DFT results

the gas-phase ligand-exchange reaction SiBr4 + Si2H6 → SiHBr3 + SiH3SiH2Br was studied in CCSD(T)//ωB97X-D3(BJ) (remark: not checked against measurements), where its 298 K reaction enthalpy equals -5.2 kJ/mol.
the gas-phase protolysis Mo(CH2CHCH2)Cp(CO)2 + CH3OH → Mo(CH2CHCH2)(CH3O)(CO)2 + CpH was studied in PW6B95-D3(BJ)//ωB97X-D3(BJ) (remark: the same calculation in ωB97M-V missed its lab check on transition metals' reaction enthalpies), where its 298 K reaction enthalpy equals 152.5 kJ/mol.
the gas-phase ligand-exchange reaction TiF4 + Zn(C2H5)2 → Ti(C2H5)F3 + Zn(C2H5)F was studied in PW6B95-D3(BJ)//ωB97X-D3(BJ) (remark: not checked against measurements), where its 298 K reaction enthalpy equals 58.8 kJ/mol.
the gas-phase protolysis RhCp(CO)2 + HCOOH → Rh(HCOO)(CO)2 + CpH was studied in PW6B95-D3(BJ)//ωB97X-D3(BJ) (remark: the same calculation in ωB97M-V missed its lab check on transition metals' reaction enthalpies), where its 298 K reaction enthalpy equals 70.4 kJ/mol.
the gas-phase reaction WO2Cl2 + HF → WO2FCl + HCl was studied in PBE0-D3(BJ), where its ΔH_298K for the reaction equals 3.3 kJ/mol and its entropy of reaction, ΔS_rxn (T = 298 K, P = 1 bar) equals 8 J/(mol K).
Within ωB97M-V//PBE0-D3(BJ), the gas-phase reaction Hf(OEt)4 + H2O → Hf(OH)(OEt)3 + EtOH (remark: not checked against measurements) is found to have a ΔH_298K for the reaction of 8.6 kJ/mol, a reaction free energy at 298 K and 1 bar of 5 kJ/mol, a reaction free energy at 500 K and 1 bar of -1 kJ/mol and a reaction free energy at 700 K and 1 bar of -7 kJ/mol.
Within ωB97M-V//PBE0-D3(BJ), the gas-phase reaction Si3H8 → Si(SiH3)2 + H2 is found to have a ΔH_298K for the reaction of 223.6 kJ/mol, a reaction free energy at 298 K and 1 bar of 186 kJ/mol, a reaction free energy at 500 K and 1 bar of 158 kJ/mol and a reaction free energy at 700 K and 1 bar of 130 kJ/mol.
Within PBE0-D3(BJ), the gas-phase reaction Hf(NMe2)3(OMe) → HfH(NMe2)3 + HCHO (remark: not checked against measurements) is found to have a ΔH_298K for the reaction of 257.1 kJ/mol and an entropy of reaction, ΔS_rxn (T = 298 K, P = 1 bar) of 140 J/(mol K).
the gas-phase protolysis BCl3 + HI → BCl2I + HCl was studied in PW6B95-D3(BJ)//ωB97X-D3(BJ), where its 298 K reaction enthalpy equals 27.7 kJ/mol.
the gas-phase reaction Li(dmap) + H2O → Li(OH) + Hdmap (dmap: 1-dimethylamino-2-propoxo) was studied in r2SCAN-D4//PBE0-D3(BJ) (remark: not checked against measurements), where its ΔH_298K for the reaction equals 45.3 kJ/mol.
the gas-phase addition VOCl3 + SiH4 → V(SiH3)(OH)Cl3 was studied in CCSD(T)//ωB97X-D3(BJ) (remark: not checked against measurements; a species has a lower, rearranged form), where its 298 K reaction enthalpy equals 95.0 kJ/mol.
the gas-phase reaction AlMe2(OiPr) → AlHMe2 + Me2CO was studied in ωB97M(2)//PBE0-D3(BJ) (remark: not checked against measurements), where its ΔH_298K for the reaction equals 188.6 kJ/mol.
the gas-phase reaction Ru(chd)(CO)2 + cyclo[NHSiH2NHSiH2] → RuH(cyclo[NSiH2NHSiH2])(chd)(CO)2 (second reactant: a molecular model of a silazane ring of two Si; surface modeled: silicon nitride; chd: 1,3-cyclohexadiene) was studied in r2SCAN-D4//ωB97X-D3(BJ) (remark: not checked against measurements; the pair has a much lower bound form, so the molecule may stay on the site instead; a structure keeps a stray imaginary mode; the path may end in a higher isomer of the product), where its 298 K reaction enthalpy equals 18.5 kJ/mol.
Within CCSD(T)//PBE0-D3(BJ), the gas-phase reaction IrCp(cod) + NH3 → Ir(NH2)(cod) + CpH (cod: 1,5-cyclooctadiene) (remark: not checked against measurements; a species has a lower, rearranged form) is found to have a ΔH_298K for the reaction of 226.2 kJ/mol.
the gas-phase reaction ZrCp2Cl2 + NH3 → ZrCp2Cl(NH2) + HCl was studied in ωB97M-V//PBE0-D3(BJ) (remark: not checked against measurements), where its ΔH_298K for the reaction equals 96.8 kJ/mol, its reaction free energy at 298 K and 1 bar equals 96 kJ/mol, its reaction free energy at 500 K and 1 bar equals 95 kJ/mol and its reaction free energy at 700 K and 1 bar equals 93 kJ/mol.
Within PW6B95-D3(BJ)//ωB97X-D3(BJ), the gas-phase reaction Hf(CH3O)(MeCp)2(CH3) + SiH3OH → Hf(OSiH3)(MeCp)2(CH3) + CH3OH (second reactant: a molecular model of a lone silanol, in its smallest model; surface modeled: silica) (remark: not checked against measurements) is found to have a 298 K reaction enthalpy of -24.8 kJ/mol.
the gas-phase reaction Rh(acac)3 + H2O → Rh(OH)(acac)2 + Hacac (acac: acetylacetonato) was studied in ωB97M-V//PBE0-D3(BJ) (remark: not checked against measurements), where its ΔH_298K for the reaction equals 164.0 kJ/mol, its reaction free energy at 298 K and 1 bar equals 141 kJ/mol, its reaction free energy at 500 K and 1 bar equals 124 kJ/mol and its reaction free energy at 700 K and 1 bar equals 106 kJ/mol.
Within PW6B95-D3(BJ)//ωB97X-D3(BJ), the abstraction reaction Si(CH3)4 + OH → Si(CH2)(CH3)3 + H2O in the gas phase is found to have a 298 K reaction enthalpy of -64.5 kJ/mol.
the gas-phase reaction Rh(MeCp)(chd) → Rh(cyclo[CH2CHCHCHCHCH]) + MeCpH (MeCpH: 1-methylcyclopentadiene, chd: 1,3-cyclohexadiene) was studied in ωB97M-V//PBE0-D3(BJ) (remark: not checked against measurements; a ground state's spin is unsure), where its ΔH_298K of reaction equals 344.6 kJ/mol.
Within CCSD(T)//ωB97X-D3(BJ), BCl3 + SiH2 → BCl2SiH2Cl (insertion, gas phase) is found to have a 298 K reaction enthalpy of -223.1 kJ/mol.
Within ωB97M-V//ωB97X-D3(BJ), the gas-phase reaction Hf(CH3O)(MeCp)2(CH3) + C6H5OH → Hf(OC6H5)(CH3O)(MeCp)(CH3) + MeCpH (second reactant: a molecular model of a phenolic hydroxyl; surface modeled: an oxidised carbon mask, or a resist; MeCpH: 1-methylcyclopentadiene) (remark: not checked against measurements) is found to have a 298 K reaction enthalpy of -9.1 kJ/mol, a Gibbs free energy of reaction at 100 °C and 1 bar of -21.1 kJ/mol, a Gibbs free energy of reaction at 200 °C and 1 bar of -22.9 kJ/mol, a Gibbs free energy of reaction at 300 °C and 1 bar of -24.5 kJ/mol and a Gibbs free energy of reaction at 400 °C and 1 bar of -25.8 kJ/mol.
the gas-phase reaction As(OtBu)3 + H2O → As(OH)(OtBu)2 + tBuOH was studied in ωB97M(2)//PBE0-D3(BJ) (remark: not checked against measurements), where its ΔH_298K for the reaction equals 0.0 kJ/mol.
Within rev-vdW-DF2//PBE0-D3(BJ), the gas-phase reaction NiCp2 → NiCp + Cp (remark: not checked against measurements) is found to have a ΔH_298K of reaction of 348.3 kJ/mol.
the gas-phase ligand exchange MoH2Cp2 + BCl3 → MoHCp2Cl + BHCl2 was studied in PBE0-D3(BJ)//ωB97X-D3(BJ) (remark: not checked against measurements), where its 298 K reaction enthalpy equals 15.8 kJ/mol.
the gas-phase reaction Be(NEt2)2 → Be(NHEt)(NEt2) + C2H4 was studied in ωB97M(2)//PBE0-D3(BJ) (remark: not checked against measurements), where its ΔH_298K for the reaction equals 78.7 kJ/mol.
Within CCSD(T)//ωB97X-D3(BJ), the gas-phase reaction between SiH2Cl2 and atomic O yielding SiHCl2 and OH by abstraction is found to have a 298 K reaction enthalpy of -38.7 kJ/mol.
Within ωB97M-V//PBE0-D3(BJ), the gas-phase reaction cyclo[CH2CHCHCH2CHCHCHCH] → cyclo[CHCHCHCHCHCHCHCH] + H2 (remark: not checked against measurements) is found to have a ΔH_298K of reaction of 100.3 kJ/mol.
Within ωB97M-V//ωB97X-D3(BJ), the addition channel of the gas-phase CrO2Cl2 + HCl reaction leading to CrO(OH)Cl3 (remark: not checked against measurements) is found to have a 298 K reaction enthalpy of 93.0 kJ/mol, a Gibbs free energy of reaction at 100 °C and 1 bar of 143.0 kJ/mol, a Gibbs free energy of reaction at 200 °C and 1 bar of 156.6 kJ/mol, a Gibbs free energy of reaction at 300 °C and 1 bar of 170.1 kJ/mol and a Gibbs free energy of reaction at 400 °C and 1 bar of 183.4 kJ/mol.
Within PBE0-D3(BJ)//ωB97X-D3(BJ), the gas-phase reaction Ru(C2H5)Cp(CO)2 + cyclo[OSiH2OSiH2] → Ru(OSiH2OSiH2CH2CH3)Cp(CO)2 (second reactant: a molecular model of a siloxane ring of two Si; surface modeled: silica) (remark: not checked against measurements) is found to have a 298 K reaction enthalpy of -31.7 kJ/mol.
Within PBE0-D3(BJ)//ωB97X-D3(BJ), the gas-phase protolysis MoOCl4 + H2O2 → MoO(OOH)Cl3 + HCl (remark: the same calculation in ωB97M-V missed its lab check on transition metals' reaction enthalpies) is found to have a 298 K reaction enthalpy of -9.8 kJ/mol.
the gas-phase protolysis SiH2I2 + HCOOH → SiHI2OCHO + H2 was studied in CCSD(T)//ωB97X-D3(BJ), where its 298 K reaction enthalpy equals -72.5 kJ/mol.
Within ωB97M(2)//PBE0-D3(BJ), the gas-phase reaction HF → F + H (remark: not checked against measurements) is found to have a ΔH_298K of reaction of 560.9 kJ/mol.